Calculated properties

reaction RhCp(CO)2(g) + 5/2 N2O(g) → Rh(s) + 3/4 CpH(g) + CO2(g) + 9/4 CO(g) + 5/2 N2(g) + 1/4 H2O(g) by CCSD(T) with measured sublimation enthalpies -> reaction enthalpy at 298 K -6.84 eV
the reaction CH3OH* → CH3O* + H* on Mo(110) precovered with 2.3 (Cp) per nm², 1.75 nm² cell by harmonic transition-state theory on r2SCAN+rVV10//rev-vdW-DF2 (remark: the same calculation in rev-vdW-DF2 missed its lab check on clean surfaces' barriers; the barrier may be too high, as the path starts above the reactants' lowest state; any barrier to entering the layer is left out) -> log10(reaction probability per collision from the gas) at 300 °C, site blocking by the layer ignored 0.0
β-phase Si3N4 (0001) surface with areal densities of 6.0 NH2/nm² and 6.0 NH/nm², band of the antisymmetric C-H stretch of CH3 bonded to Si (4 modes per cell) at the reacting site after the step N-H* + SiMe3Cl → N-SiMe2Cl* + CH4, 1.5 nm² cell by r2SCAN+rVV10 (remark: not checked against measurements; the product may have lower forms) -> out-of-plane IR intensity per cell 8.1 km/mol
gas-phase reaction Hf(NMe2)4(NCMe) → Hf(NMe2)4 + MeCN, NCMe: acetonitrile by CCSD(T)//PBE0-D3(BJ) (remark: not checked against measurements) -> bond strength as the dissociation enthalpy at T = 298 K 28.6 kJ/mol
the intermediate in the aqueous cleavage of the Si-O bond of Si(OH)3-OZr(OH)3 (a cluster model of a silicate of Zr) by H3PO4, 3 further explicit waters, etchant at 1 mol/L, associative path; at this point: adduct by B3LYP-D4/C-PCM -> length of the Si–O bond to the leaving group 1.821 Å
CF3C(O)CC(O)O_ads on copper (111) by rev-vdW-DF2 -> net Bader charge of the adsorbate -1.53 e, ΔΦ upon adsorption (1 adsorbate per 1.41 nm²) 0.90 eV, highest harmonic vibrational frequency of the adsorbate 1670 cm^-1
amorphous oxide of In and Ga in the atomic ratio 1:5, In atom (neighbours O at 2.09, 2.10, 2.15, 2.23 and 2.47 Å; nearest metal Ga at 3.27 Å; 4.6 Å from the defect) at an O vacancy (charge +1; the missing O was bonded to 4 Ga; nearest metals Ga at 1.9 Å, Ga at 2.1 Å, Ga at 2.4 Å, Ga at 2.4 Å and Ga at 3.2 Å) by HSE06 on r2SCAN geometries (remark: not checked against measurements; a learned potential made the glass; this method's Ga and In couplings were 30 to 70% too small in two measured radicals; the isotropic part lacks core polarization; this form is never the stable one in HSE06) -> A_iso(¹¹⁵In) 90.0 MHz, principal ¹¹⁵In hyperfine coupling constant of least magnitude 88.0 MHz, ¹¹⁵In HFCC (intermediate-magnitude principal component) 88.0 MHz, A_max(¹¹⁵In) (hyperfine principal value of largest magnitude) 95.0 MHz
substrate-free ZrO2 film 6 cation layers thick, cut parallel to the (100) plane of the monoclinic P21/c crystal, with 1 × (3 O replaced by 2 N) on each face per 28 Å² cell by r2SCAN+rVV10 (remark: not checked against measurements) -> tensile (+) or compressive (−) surface stress along the cell's 5.23 Å axis -3.13 N/m, surface stress τ transverse to the 5.23 Å unit-cell edge (τ > 0 tensile) -2.69 N/m, absolute in-plane shear surface stress parallel to the 5.23 Å cell edge 2.66 N/m
initially clean, siloxane-terminated α-quartz SiO2(0001) surface after adsorption of 4.9 HCl molecules per nm², 1.44 nm² cell by r2SCAN+rVV10 (remark: a rebuilt layer, which a real surface needn't reach; from a provisional projection) -> average Cl–Si ICOHP of added Cl bonded to 1 Si -7.56 eV, average Cl–Si ICOBI of added Cl atoms coordinated to 1 Si 0.83
anatase cell of 8 TiO2 units with 1 Mg and 2 Sb occupying Ti positions, lowest arrangement found, stress-free by HSE06 on r2SCAN+rVV10 geometries (remark: the same calculation in r2SCAN+rVV10 missed its lab check; these methods wrongly put other TiO2 phases below rutile) -> total energy with respect to the rutile phase 21.0 meV per formula unit
amorphous WO3 with 4.1 OH per nm² (a model of tungsten's native oxide), tetrakis(dimethylamido)hafnium adsorbed on a full inhibitor layer of trimethoxy(propyl)silane (bound by Si(nPr)(OMe)3 + H* → SiC5H13O2* + CH4O; 2.0 per nm²), less one molecule per cell,, 1.46 nm² cell by r2SCAN+rVV10 (remark: one patch of a glass that a learned potential made) -> nearest-neighbor distance from the molecule's H to surface O 2.30 Å, height of the precursor Hf atom above the topmost heavy atom of the undisturbed layer 0.3 Å, net molecular charge in the adsorbed state (Bader partitioning) 0.16 e
gaseous Ta(O)H(OiPr)2, name: hydridodiisopropoxooxotantalum by ωB97M-V without VV10//ωB97X-D3(BJ) (remark: not checked against measurements) -> isotropic static electronic polarizability 18.7 Å³
a-InGaZnO (In:Ga:Zn = 4:2:3), In atom (bonded to 5 O at 2.09 to 2.56 Å), defect-free, quenched sample 2 by HSE06 on r2SCAN geometries (remark: such values missed their lab check, which had only other elements; a learned potential made the glass; the sign means little, as η is near 1) -> quadrupole coupling constant C_Q of ¹¹⁵In 164 MHz
otherwise Cl-saturated Ge(001)(2×1), reaction SiCl2(g) → SiCl2* (addition to dangling bonds; the Si atom bridges the two sites) at the two atoms of one dimer (bare Ge and bare Ge), 2.56 nm² cell by r2SCAN+rVV10 -> r(Si-Ge) of the shorter of the two newly formed bonds in the final state 2.37 Å, final-state Si–Ge bond length (longer of the two bonds formed) 2.37 Å
4H-SiC, O interstitial defect, 4H polytype, charge -1, spin 1/2, about Cs symmetry, nucleus: C with 4 Si at 1.88 to 1.90 Å, 3.6 Å from the atom with the most spin by PBEsol on HSE06 geometries (remark: this charge is never the stable one; probably depends on the cell's size) -> ¹³C isotropic hyperfine parameter a_iso 31.4 MHz, ¹³C anisotropic hyperfine parameter b (A∥ = a + 2b) 0.27 MHz, Voronoi spin population of the atom 0.007 electrons
fluorinated silica glass (SiOF) at 7 at.% F (simulated as Si36F8O68), one triplet O2 molecule by rev-vdW-DF2 on r2SCAN+rVV10 geometries (remark: not checked against measurements; the glass is a bond-switching model; the search can miss sites where the gas takes an electron or reacts) -> ΔE_sol (free gas → lowest-energy site, negative if exothermic, median over 5 cells) -0.25 eV
gas-phase dissociation WO2(OMe)2⁻ → WO(OMe)2 + O⁻ by ωB97M-V//ωB97X-D3(BJ) (remark: not checked against measurements) -> reaction energy for dissociation at 0 K 6.24 eV
Os2Al3 in #139, aluminum-on-osmium-site plus osmium monovacancy pair by PBEsol + transition-state theory with r2SCAN vibrations (remark: the same calculation in r2SCAN missed its lab check on diffusion in compounds; a lower path may exist; uses lower magnetic states in which it wasn't relaxed) -> log10 of the defect diffusion coefficient along the c axis in cm²/s at 300 °C -27.7
Zr5AlSb3 in #193 by DFT-r2SCAN -> lattice parameter a 8.691 Å, unit-cell parameter c 5.843 Å
initially bare Si0.5Ge0.5(100), with buckled dimers (p(2×2)), after adsorbing 3.3 HF per nm², 1.23 nm² cell by rev-vdW-DF2//r2SCAN+rVV10 (remark: one random arrangement of the alloy; r2SCAN+rVV10 missed its lab check on level shifts) -> vacuum potential energy step change from the unmodified surface, relative to the deep-slab potential 0.49 eV
gaseous MoO3 by ωB97X-D3(BJ) -> magnitude of the dipole moment 4.82 D
glassy Ga2O3, Ga atom (with a share of the trapped electrons; neighbours O at 1.86, 1.87 and 1.93 Å; nearest metal Ga at 2.39 Å; 2.81 Å from the defect) at interstitial H (charge -1; as a hydroxyl; nearest metals Ga at 2.5 Å, Ga at 2.5 Å, Ga at 2.8 Å, Ga at 3.0 Å and Ga at 3.0 Å) by LAK on r2SCAN geometries (remark: such values missed their lab check; a learned potential made the glass; metals trap two of the electrons, and in HSE06 such forms are almost never as stable as charge +1; includes a lasting rearrangement of the glass) -> ⁷¹Ga QCC (C_Q) -29.8 MHz, EFG asymmetry parameter η 0.64
rutile TiO2 with 1 Ti replaced by La and 1 by Ta in a supercell of 16 formula units, lowest arrangement found, stress-free, space group P1, the ideal rutile cell's axes a ≤ b, single domain at 0 K and fixed strain by r2SCAN+rVV10 with PBEsol's Born charges and ε∞ (remark: this method missed its lab check; the rutile cell is partly reconstructed; the rutile cell can't hold a distortion that may lower it; the cell is polar, so this may be a frozen ferroelectric's response; undoped rutile TiO2 comes out much too soft) -> mean static dielectric constant ε_0 132, zero-frequency relative permittivity along a 102, static ε_r along b 109, static ε_r along c 187
NaCl-type Al0.75Sc0.25N with Ge on 12.5% of cation sites, compensated by 4.17% cation-site vacancies, stress-free, one quasi-random Al28Sc12Ge6N48 cell by HSE06 on r2SCAN+rVV10 geometries (remark: this method missed its lab check) -> theoretical electronic band gap (counting any defect levels) 3.13 eV
added Sc atom in a-Al2O3, charge +3, Fermi level at mid-gap, mean over cells' lowest sites by DFT-r2SCAN (remark: not checked against measurements; a learned potential made the glass) -> formation energy with μ_Sc = E(bulk Sc) -3.34 eV, E_sol vs. isolated Sc atom -7.35 eV
trimethyl(pyrrolidino)silane adsorbed on hydroxylated α-Al2O3(0001), with 15.3 bridging OH per nm², coverage 0.73 per nm², intact by rev-vdW-DF2//r2SCAN+rVV10 (remark: not checked against measurements) -> electronic adsorption energy ΔE_ads, exothermic negative -0.79 eV
polar orthorhombic (Pca21) ZrO2 with Ti on 6.25% of the cation sites, (001) film at -1% biaxial strain, one quasi-random Zr30Ti2O64 cell, single domain, axis 1 the long one and 3 along the polarization as counted from fluorite by r2SCAN+rVV10 -> e33^clamped-ion 0.69 C/m², ionic contribution to the piezoelectric coefficient e33 -2.22 C/m², clamped-ion elastic constant C33 432 GPa
one Cs atom on a free-standing trigonal-prismatic (1H) WSe2 monolayer lacking one Se atom in the upper face and the Se atom directly beneath it by rev-vdW-DF2 on r2SCAN+rVV10 geometries (remark: the same calculation in r2SCAN+rVV10 missed its lab check) -> E_b at the lowest-energy site, relative to the free atom (positive = bound) 2.30 eV, penetration transition-state energy vs. free atom 4.47 eV, energy at the most stable site relative to an adatom on the pristine sheet -1.18 eV, transition-state energy for passing through the sheet, relative to an adatom on the pristine sheet 5.59 eV
NiAl in Pm-3m, free-standing 1.49 nm diameter [111] nanowire, 74 atoms per repeat, as Al37Ni37 by RPBE on rescaled r2SCAN geometries (remark: not checked against measurements) -> formation energy per atom relative to the parent bulk crystal at 0 K 0.329 eV atom⁻¹, surface excess energy based on nominal area at 0 K 1.62 J m⁻²
amorphous HfO2 with 6.7 OH per nm², surface O atom (bonded to O and 3 Hf; 4.6 Å below the adsorbate-free surface's top heavy atom; one of 2 alike) beside reacted XeF2 (split into Xe (with no bond to the surface) and 2 × F (on Hf)), coverage 0.84 per nm² by r2SCAN on r2SCAN+rVV10 geometries (remark: one small patch, and a learned potential made the glass; other products may be lower; less sure, as electrons probably drifted into a level that the hole pulls down) -> Bader charge of O with the core hole (hole charge included) -0.42 e
the gas-phase reaction SiCl3OCH(CH2N(CH3)2)(CH3) → SiCl3OCH(CH2NCH3)(CH3) + CH3 by a collision-limit estimate on ωB97M(2)//PBE0-D3(BJ) with Lindemann falloff (remark: not checked against measurements) -> log10 of the upper-bound rate coefficient in s⁻¹ (300 °C, 100 Pa N2 buffer gas) -10.9
Rh-substituted IrAl(110) (one Al replaced in the terminating Al/Ir plane) by BEEF-vdW on rescaled rev-vdW-DF2 geometries (remark: the same calculation in rev-vdW-DF2 missed its lab check on pure metals) -> substitution energy of Rh for Al relative to bulk Rh and bulk Al 2.47 eV, segregation energy ΔE_seg referenced to a like site 4.4 Å beneath the surface (negative values favour this site) -0.84 eV